{"compound": "SiO2(101) (α-cristobalite, single SiOH: 4.9 nm⁻²)", "system": "N atom (in CH6AlN2; bonded to 2 H and N, and to Si of the surface) of the adsorbed product of the step O-AlMe2* + N2H4 → O-AlMe(NHNH2)* + CH4 (earlier: AlMe3 monomer binds at O-H and loses Me as CH4), coverage 0.61 per nm²", "method": "PBEsol ΔSCF on r²SCAN+rVV10 geometries", "remark": "not checked against measurements; the product may have lower forms", "N 1s XPS chemical shift referenced to the N atom bonded to N and 2 H in the free N2H4 molecule [eV]": 1.14}